Computed values

ZrF₄ in amorphous form, reaction Zr(hfac)3* + F* → Zr vacancy + ZrF(hfac)3(g) at a top Zr atom (originally bonded to 6 F), 1.39 nm² supercell by r2SCAN+rVV10 (remark: not checked against measurements; a state may be metastable; crowded by its periodic images; one site of one small amorphous model) -> desorption energy of the volatile etch product 2.86 eV
amorphous In-Ga-Zn oxide (In:Ga:Zn = 1:1:2), O atom (bonded to 2 Ga and 1 Zn at 1.83 to 1.94 Å), defect-free, quenched sample 8 by HSE06 on r2SCAN geometries (remark: such values missed their lab check; a learned potential made the glass) -> ¹⁷O quadrupole coupling C_Q (eQV_zz/h) 5.90 MHz
gas-phase ligand exchange Nb((CH3)3CN)(N(CH3)2)3 + SiH(CH3)3 → NbH((CH3)3CN)(N(CH3)2)2 + Si(CH3)3(N(CH3)2) by PW6B95-D3(BJ)//ωB97X-D3(BJ) (remark: not checked against measurements) -> enthalpy of reaction at 298 K 36.3 kJ mol⁻¹
amorphous In-Ga-Zn-O (In:Ga:Zn = 1:3:2), O atom (bonded to 1 In and 2 Ga; 3.31 Å from the defect) at interstitial H (charge -1; as a hydroxyl; nearest metals Zn at 2.7 Å, Ga at 2.7 Å, Ga at 2.9 Å, In at 2.9 Å and Ga at 3.2 Å) by LAK on r2SCAN geometries (remark: such values missed their lab check; a learned potential made the glass; metals trap two of the electrons, and in HSE06 such forms are almost never as stable as charge +1) -> ¹⁷O quadrupole coupling C_Q (eQV_zz/h) 4.77 MHz
gas-phase dissociation ScCl2(NHtBu)⁺ (rearranged) → ScCl(NHtBu)⁺ + Cl by ωB97M-V//ωB97X-D3(BJ) (remark: not checked against measurements) -> D(0 K) 2.83 eV
wurtzite gallium(III) nitride, native nitrogen interstitial neighboring a native nitrogen interstitial, charge +1, C1 symmetry, atom: the other of the defect's two N, with 2 N and 1 Ga as neighbours by r2SCAN meta-GGA -> largest wavenumber from the one-atom partial Hessian (rest of the lattice frozen) 1041 cm-1, single-atom vibrational frequency along the axis of intermediate stiffness with all other atoms frozen 909 cm-1, lowest vibrational wavenumber from the single-atom partial Hessian (all other atoms frozen) 343 cm-1
amorphous form of Ga₂O₃, Ga atom (bonded to 4 O; 3.74 Å from the defect) at an O vacancy (charge +2; the missing O was bonded to 3 Ga; nearest metals Ga at 2.4 Å, Ga at 2.7 Å, Ga at 2.8 Å, Ga at 3.0 Å and Ga at 3.0 Å) by HSE06 on r2SCAN geometries (remark: such values missed their lab check; a learned potential made the glass) -> ⁷¹Ga C_Q -9.6 MHz
the aqueous conversion of [Co(HSO4)(H2O)5]²⁺ (octahedral, singlet, ligand bound by 1 sulfuryl O, protonated at sulfuryl O) to [Co(HSO4)(H2O)5]²⁺ (octahedral, quintet, ligand bound by 1 sulfuryl O, protonated at sulfuryl O), ligand, in any protonation state: sulfate by ωB97M-V/SMD//B3LYP-D4 with no outer waters (remark: not checked against measurements) -> standard ΔG at 25 °C 48.7 kJ mol⁻¹
α-cristobalite SiO2(101) with 4.9 single silanols per nm², reaction O-W(NtBu)2(NMe2)* + H2O2 → O-W(NtBu)2(OOH)* + HNMe2 (co-reactant's ligand exchange; following O-H* + W(NtBu)2(NMe2)2 → O-W(NtBu)2(NMe2)* + HNMe2; the grafted W is bonded to one O of the surface), 1.63 nm² cell by r2SCAN+rVV10 -> vacuum-referenced highest occupied level of the unreacted slab -5.58 eV, energy of the slab's lowest unoccupied state relative to the vacuum level before reaction -1.39 eV, out-of-plane dipole moment change per cell from the starting surface to the transition state (outward positive) 0.38 e Å
I loss from adsorbed SiH₂I₂ to give SiH₂I* and I* on the Co/Si termination of CoSi(100) in the presence of preadsorbed Si (13.7 atoms nm⁻²), supercell area of 1.17 nm² by r2SCAN+rVV10//rev-vdW-DF2 (remark: not checked against measurements; the slab's lower magnetic state isn't used) -> reaction energy for separately adsorbed reactants and products -1.24 eV
N_O defect in a-Ga-Zn-O (Ga/Zn = 1/1), mean over sites, Fermi level at the conduction band minimum, against ½N₂ and ½O₂ by r2SCAN meta-GGA (remark: a learned potential made the glass; not checked against measurements, and a related check on crystals missed) -> formation energy in charge state +1 5.96 eV, formation energy in charge state -1 3.64 eV
Cl loss from adsorbed CoCl₂ to give CoCl* and Cl* on the Al/Co termination of CoAl(110) after preadsorption of 6.6 CH₃/nm², supercell area of 0.91 nm² by harmonic transition-state theory on RPBE//rev-vdW-DF2 -> log₁₀(k_−1/s⁻¹), reverse step, per site with θ = 1 for each reacting adsorbate, T = 300 °C 10.3, log10(reaction probability per collision from the gas) at 300 °C, site blocking by the layer ignored -5.7
trivalent Si center back-bonded to two Si atoms and one O atom near the Si(001)/SiO₂ interface, 1.2 Å into the Si from interface 1, total charge +1, reaction: Si-H + H on an anion → bare Si + H2 by HSE06 hybrid DFT (remark: one path at one site in one model; the reactants have a lower arrangement; this method missed its lab check) -> reactant-state energy measured from the separated neutral dangling bond, H₂ in vacuum and a hole at the valence band maximum of silicon -0.67 eV
the reaction CCH2CH2CCCHCHC* → CCH2CH2C* + CCHCHC* on Ir(111) precovered with 3.9 N per nm², 1.03 nm² cell by harmonic transition-state theory on r2SCAN+rVV10//rev-vdW-DF2 (remark: the same calculation in rev-vdW-DF2 missed its lab check on clean surfaces' barriers) -> log10 k_fwd (s⁻¹) at 200 °C -4.2, log10 k_fwd (s⁻¹) at 300 °C -1.2, log10 k_fwd (s⁻¹) at 400 °C 1.0, log₁₀(k_−1/s⁻¹), reverse step, per site with θ = 1 for each reacting adsorbate, T = 300 °C -2.2
amorphous Al2O3 between TaN(001) electrodes, model's 5 Ta atoms bonded to five N, one O and one Ta in the electrode in a stack by PBEsol on r2SCAN geometries (remark: atoms' shifts narrowly missed their lab check; one small model of the interface; the stack has a lower, rebuilt form) -> mean initial-state Ta 4f binding energy shift relative to the electrode-interior average -0.06 eV, minimum initial-state Ta 4f binding energy minus the mean value inside the electrode -0.15 eV, max. initial-state Ta 4f BE shift vs. the mean BE inside the electrode -0.03 eV
cluster of 6 Ti atoms on Ag(111), lowest-energy geometry found, no chemical reaction with the support by r2SCAN+rVV10 (remark: this method missed its lab check; rests on an intact structure that is metastable against reacting with the surface) -> E_b = [n E_adatom/slab − E_cluster/slab − (n − 1) E_slab]/n 1.00 eV, E_(N−1) + E_1 − E_N (adsorbed clusters and isolated adatom) 1.45 eV, E_f/atom, referenced to the bulk metal 1.33 eV, E_b/n relative to isolated gas-phase atoms (positive = bound) 3.54 eV, fragmentation energy into adsorbed clusters of 4 and 2 atoms 2.12 eV, fragmentation energy into adsorbed clusters of 3 and 3 atoms 1.54 eV